ordered Mg0.25Cd0.75S0.5Se0.5 (Fmm2); PET-OMAD-S (machine-learned potential); formation energy: -0.8 eV per atom